DFT results

formula; case; method; remark; cation off-centring along the armchair axis at path coordinate s = 0.21 Å [angstrom]; cation off-centring along the armchair axis at path coordinate s = 0.42 Å [angstrom]; cation off-centring along the armchair axis at path coordinate s = 0.67 Å [angstrom]; cation off-centring along the armchair axis at path coordinate s = 1.1 Å [angstrom]; cation off-centring along the armchair axis at path coordinate s = 1.45 Å [angstrom]
an SnS-type monolayer of GeS; at -2% strain along the zigzag axis with the other axis held, uniform polarization reversal at fixed lattice, s is the path length over all atoms; r2SCAN+rVV10; not checked against measurements; 0.58; 0.43; 0.25; 0.02; 0.00